Simulation summary

## the reactant complex of the gas-phase protolysis Mo(OH)2Cl3 + H2O → Mo(OH)3Cl2 + HCl, doublet
ωB97X-D3(BJ) results
Mo-Cl distance (bond that the reaction breaks): 2.46 Å
Mo-Cl Mayer bond order (bond that the reaction breaks): 0.83
H-O distance (bond that the reaction breaks): 0.97 Å
H-O Mayer bond order (bond that the reaction breaks): 0.94
Mo-O distance (bond that the reaction forms): 2.29 Å
Mo-O Mayer bond order (bond that the reaction forms): 0.35

## hydrogen interstitial (H_i) in amorphous SnO2, simulation cell of 156 atoms, sample ID 4, Fermi level at the conduction band bottom, energies vs. ½H2
HISS results
remark: a learned potential made the glass; not checked against measurements; includes a lasting rearrangement of the glass
formation energy at the most stable site (charge -1, as a hydroxyl beside two trapped electrons): -1.34 eV

## Sb substituting for Si at the tetragonal MoSi2(110)/N-terminated TiN(111) coincidence interface, one solute per 0.71 nm² of interface, lattice-matched at 4:9 surface cells with a 0.1° twist, mismatch strain of 0.9% and 0.6% taken up by TiN
r2SCAN results
remark: not checked against measurements; an idealized interface, with no sites tried inside the TiN; the fracture surfaces are metastable
free-surface segregation energy from a substitutional site in bulk MoSi2 (negative if bound) (solute on the MoSi2 fracture surface): -3.22 eV

## 2×2 adatom structure of clean Si(111), band of the symmetric C-H stretch of CH3 bonded to Si (one mode per cell) at the reacting site after the step SiH3CH3(g) → SiH2CH3* + H* (at an adatom and the nearest rest atom (bare Si and bare Si)), A_cell = 1.5 nm²
r2SCAN+rVV10 results
remark: not checked against measurements; the product may have lower forms
infrared intensity (per cell, field normal to the surface): 1.3 km/mol

## reaction Hf(CH3)2Cp2* → Hf(CH3)2(Cp)* + (Cp)* on Si-terminated HfSi(210) (axes b < c < a)
RPBE//rev-vdW-DF2 results
remark: this method puts whole depositions too far uphill
reaction energy (each species adsorbed separately): -0.48 eV

## non-crystalline LaAlO3, across 5 models of 105 atoms each
rev-vdW-DF2 on r2SCAN+rVV10 geometries results
remark: a learned potential made the glass
theoretical median gap at Γ with tail states: 3.63 eV

## a-InGaO (In:Ga = 1:1), H atom (neighbours In at 1.82 Å (which has 4 O), In at 2.10 Å (4 O); nearest O at 2.61 and 2.71 Å) at an O vacancy holding one H (charge +1; as H on metal; the missing O was bonded to 3 In and 1 Ga; nearest metals In at 2.0 Å, In at 2.1 Å, Ga at 2.4 Å, In at 2.6 Å and In at 3.8 Å)
r2SCAN results
remark: such values missed their lab check, which had only other elements; a learned potential made the glass
quadrupole coupling C_Q of ²H: 0.051 MHz
field-gradient asymmetry η: 0.35

## perovskite SrZrO3 with 2 Ta for Zr and 1 Sr vacancy in 8 formula units, lowest arrangement found, stress-free, space group P1, pseudocubic axes a ≤ b ≤ c
PBEsol results
remark: not checked against measurements
lattice constant a: 4.049 Å
lattice constant b: 4.056 Å
lattice constant c: 4.070 Å
volume per formula unit: 66.82 Å³
mean bond angle at the anions that join octahedra: 158.8 degrees
largest deviation of a cell angle from 90°: 0.2 degrees

## a-InGaZnO (In:Ga:Zn = 4:2:3), O atom (bonded to 3 In and 1 Zn; 3.45 Å from the defect) at an O vacancy (charge 0; the missing O was bonded to 2 In and 1 Zn; nearest metals In at 1.8 Å, Zn at 2.0 Å, In at 2.1 Å, In at 3.5 Å and Ga at 3.5 Å)
r2SCAN results
remark: such values missed their lab check; a learned potential made the glass
quadrupole coupling C_Q of ¹⁷O: 1.74 MHz
field-gradient asymmetry η: 0.68

## aluminium nitride, complex formed by calcium at the aluminum position and calcium at the aluminum position (CaAl–CaAl), charge 0, spin 1, about C1 symmetry, nucleus: N with 2 Al at 1.84 to 1.85 Å and 2 Ca at 2.21 to 2.27 Å, with the most spin
PBEsol on HSE06 geometries results
isotropic ¹⁴N hyperfine coupling a: 6.52 MHz
axial ¹⁴N hyperfine coupling b (A∥ = a + 2b): 13.8 MHz
quadrupole coupling eQVzz/h of ¹⁴N: 4.31 MHz
net spin on the atom (in its Voronoi cell): 0.601 electrons

## fluorinated α-Al2O3(0001), with 10.2 F per nm², ligand transfer F* + Al(C2H5)3 → C2H5* + AlF(C2H5)2, which hands C2H5 to a top Al atom (originally bonded to 2 O and 2 F), 1.37 nm² cell
transition-state theory on r2SCAN+rVV10 results
remark: this method missed its lab check on barriers; a higher saddle may lie on the way; the products lie above the transition state; the starting site has a lower form
log10 of the rate constant of crossing the barrier in s⁻¹ (from the adsorbed state, 150 °C): 11.6
log10 of the rate constant of crossing the barrier in s⁻¹ (from the adsorbed state, 250 °C): 11.8
log10 of the rate constant of crossing the barrier in s⁻¹ (from the adsorbed state, 350 °C): 12.0

## bare Mo(110), C atom (bonded to 3 H and C; one of 4 alike) of intact adsorbed Zr(NEtMe)4, coverage 0.65 per nm²
r2SCAN on r2SCAN+rVV10 geometries results
Bader charge of C (ground state): -0.04 e
range of the initial-state C 1s shifts over the like atoms (highest less lowest): 0.22 eV

## hexagonal boron nitride, complex formed by an interstitial hydrogen atom and a boron antisite on the nitrogen site (H_i–B_N), at the measured lattice, charge 0, spin 1/2, about Cs symmetry, nucleus: N with 3 B at 1.43 to 1.46 Å, 2.66 Å from the atom with the most spin, mean of 2 alike
DD-PBE0 on HSE06 geometries results
isotropic ¹⁴N hyperfine coupling a: 2.90 MHz
axial ¹⁴N hyperfine coupling b (A∥ = a + 2b): 1.67 MHz
quadrupole coupling eQVzz/h of ¹⁴N: 0.44 MHz
net spin on the atom (in its Voronoi cell): 0.020 electrons

## Ir(111)-(2×2)-O (θ = 1/4, fcc sites), C atom (bonded to 3 H and Si; one of 3 alike) of intact adsorbed SiMe3(NMe2), at a coverage of 0.98/nm²
r2SCAN ΔSCF on r2SCAN+rVV10 geometries results
remark: not checked against measurements; at best metastable, as a reacted form is lower
core-level C 1s binding-energy shift (relative to C bonded to 3 H and Si in gaseous SiMe3(NMe2), after adding the adsorbate-free surface's work function): -0.17 eV

## gallium(III) nitride, complex formed by manganese at the gallium position and indium at the gallium position (MnGa–InGa), charge +2, spin 1, about C1 symmetry, nucleus: Ga with 4 N at 1.92 to 2.04 Å, 3.24 Å from the atom with the most spin, mean of 2 alike
DD-PBE0 on HSE06 geometries results
remark: the isotropic part lacks core polarization
isotropic ⁶⁹Ga hyperfine coupling a: 24.5 MHz
axial ⁶⁹Ga hyperfine coupling b (A∥ = a + 2b): 2.01 MHz

## α-quartz SiO2 (P3221), Al on Si's site next to Zr on Si's site, net spin 2 μB at charge +1 and 1 μB at charge 0, in a metastable form at charge 0
HSE06 results
remark: it has rearranged away from the named sites; the same atoms are lower as another defect; one vibration describes it poorly; from an extrapolated curve; such values missed their lab check
Huang Rhys factor (charge +1, from the geometry of charge 0): 47

## ScAl (Pm-3m, cubic), W impurity, Δμi ≤ 0 and vacancy E_f ≥ 0 as the only bounds on the rich limits, no limits from other compounds
optB86b-vdW on r2SCAN geometries results
remark: the same calculation in r2SCAN missed its lab check; this route is in doubt
equilibrium activation energy of diffusion by Sc vacancies, from its most stable site (Sc-rich): 5.11 eV
equilibrium activation energy of diffusion by Al vacancies, from its most stable site (Sc-rich): 3.45 eV
equilibrium activation energy of diffusion by Sc vacancies, from its most stable site (Al-rich): 2.25 eV
equilibrium activation energy of diffusion by Al vacancies, from its most stable site (Al-rich): 4.40 eV

## RhAl (CsCl prototype), Σ3 (112)[1-10] symmetric tilt grain boundary, Ge on Rh site, Rh-site substitution at the site of greatest compression, GB area per solute 0.87 nm²
r2SCAN results
remark: not checked against measurements
segregation energy from a substitutional site in bulk RhAl (negative if bound): -0.26 eV

## B-niobia (C2/c, monoclinic), chromium at the niobium position (CrNb)
DD-RSH-CAM results
remark: less sure for a partly filled d or f shell; this method missed its lab check
transition level above valence band (+1/0): 1.55 eV
transition level below conduction band (+1/0): 3.27 eV
transition level above valence band (0/-1): 1.84 eV
transition level below conduction band (0/-1): 2.98 eV

## calcium difluoride (Fm-3m, cubic), calcium-site vacancy (VCa), total magnetic moment 0 μB for q = 0 and 1 μB for q = -1
r2SCAN results
mass-weighted displacement ΔQ between the charge states (0/-1): 6.93 amu^½ Å
largest displacement of an atom between the charge states (0/-1): 1.17 Å

## nickel monogermanide (Pnma, orthorhombic), MnP prototype, b < a < c setting, pure shear stress on (101) along [010], other strains free to relax
r2SCAN results
volume change (at 1.4% shear strain): 0.0 %
volume change (at 3.5% shear strain): 0.1 %
volume change (at 7% shear strain): 0.6 %
volume change (at 8.8% shear strain): 0.9 %
volume change (at 10.5% shear strain): 1.4 %

## gaseous SiMe2(OSiMe3), name: dimethyl(trimethylsiloxo)silicon
binary-encounter-Bethe (BEB) theory on G0W0 levels//ωB97X-D3(BJ) results
remark: not checked against measurements
electron energy at the peak of the ionization cross section: 70 eV

## an NbOI2-type monolayer of HfOF2, in a form with no polar shift, on the polar form's lattice
r2SCAN+rVV10 results
remark: not checked against measurements; it has no polar well
energy relative to the polar form: 0.0 meV per 8-atom cell

## shorted capacitor of tetragonal (P42/nmc) ZrO2 (100) between O-ended IrO2(100) electrodes, 8 cation planes thick, clamped to the polar phase's lattice, pseudocubic indices, fourfold axis in the plane along the polar phase's long axis, rutile IrO2 strained to fit the film, single domain
LDA on r2SCAN+rVV10 geometries results
remark: not checked against measurements
out-of-plane electric field in the film (magnitude): 0.0 MV/cm

## zirconium-doped, cation-deficient AlN, hexagonal BN-like polymorph with planarity enforced, 6.25% dopant and 2.08% compensating vacancies on cation sites, in-plane cell vectors of the wurtzite phase's (0001) plane scaled by -3% biaxial strain, one special quasi-random Al44Zr3N48 cell
LDA results
remark: not checked against measurements
lattice constant a: 3.040 Å
lattice constant c: 4.577 Å

## gas-phase ligand exchange Cu(dmap)2 + Al(CH3)2Cl → Cu(dmap)Cl + Al(dmap)(CH3)2, dmap: 1-dimethylamino-2-propoxide
ωB97X-D3(BJ) results
activation entropy at 298 K and 1 bar (from separated reactants, doublet path): -210.7 J/(mol K)
zero-point contribution to the activation enthalpy (from separated reactants, doublet path): 7.8 kJ/mol

## a free-standing (111) film of 6 cation layers cut from polar orthorhombic (Pca21) HfO2, polar axis c, with 1 × (OH⁻ added on the positive face and H⁺ added on the negative face), doped with 1 Al for Hf and 1 interstitial H per 45 Å² cell, dopants in the outermost cation layer at the polarization's negative face
LDA on r2SCAN+rVV10 geometries results
remark: not checked against measurements; includes a lasting rearrangement of the host; sensitive to the arrangement of H
change on doping in the vacuum-level step (polarization's positive face minus polarization's negative face): -0.74 eV

## thermal ALD of Ni on Ni(111) from Ni(tmeda)Cl2, then CH3CH2I, then H2, doses: 10 Pa for 2 s then 100 Pa for 10 s then 100 Pa for 10 s, with 5 s purges, tmeda: tetramethylethylenediamine
a mean-field microkinetic model on optB88-vdW//rev-vdW-DF2 (worse than guessing on published processes) results
remark: this model missed its lab check; the model has no sink for the precursor's carbon, so any that stays limits growth
lowest temperature of the ALD window (scanned from 50 to 400 °C): 150 °C

## a-InGaZnO (In:Ga:Zn = 5:1:6), O atom (bonded to 3 In and 1 Zn; 3.25 Å from the defect) at an O vacancy with one H 2.7 Å away (charge -1; as H on metal; the missing O was bonded to 2 In and 2 Zn; the metals nearest to the vacant site are In at 1.7 Å, Zn at 1.9 Å, In at 2.0 Å, Zn at 2.7 Å and Ga at 3.6 Å)
r2SCAN results
remark: such values missed their lab check; a learned potential made the glass; it may ionize in a larger cell; metals trap two of the electrons, and in HSE06 such forms are almost never as stable as charge +1
quadrupole coupling C_Q of ¹⁷O: -1.58 MHz
field-gradient asymmetry η: 0.29

## reaction ZrCp2Cl2* + H* → ZrCp2Cl* + HCl* on Al-terminated D023-ZrAl3(110)
harmonic transition-state theory on RPBE//rev-vdW-DF2 results
remark: the path's real top is probably higher; only an estimate, as no saddle converged
log10 of the forward rate constant in s⁻¹ (200 °C, per site at unit coverages): -5.6
log10 of the forward rate constant in s⁻¹ (300 °C, per site at unit coverages): -2.3
log10 of the forward rate constant in s⁻¹ (400 °C, per site at unit coverages): 0.1
log10 of the backward rate constant in s⁻¹ (300 °C, per site at unit coverages): 8.2

## wurtzite ZnO, Tc on Zn's site, in its lowest form at each charge
DD-r2SCAN results
remark: not checked against measurements
lowest principal value of the elastic dipole (positive if it expands the crystal) (charge +1, Fermi level at the valence band top): 4.2 eV
middle principal value of the elastic dipole (positive if it expands the crystal) (charge +1, Fermi level at the valence band top): 11.2 eV
highest principal value of the elastic dipole (positive if it expands the crystal) (charge +1, Fermi level at the valence band top): 14.7 eV

## amorphous In-Ga-Zn oxide (In:Ga:Zn = 5:1:3), O atom (bonded to 3 In and 1 Zn; 3.06 Å from the defect) at an O vacancy (charge +2; the missing O was bonded to 2 In and 1 Ga; nearest metals In at 1.4 Å, In at 2.5 Å, Zn at 2.9 Å, Ga at 3.0 Å and Zn at 3.3 Å)
r2SCAN results
remark: not checked against measurements; a learned potential made the glass; includes a lasting rearrangement of the glass; without the cell's charged background, about 0.2 eV higher per unit of positive charge; with the core hole its sign may differ
initial-state O 1s binding-energy shift (relative to its element's mean in the defect-free film): -0.17 eV
initial-state O 1s binding-energy shift (relative to the same atom without the defect): -0.42 eV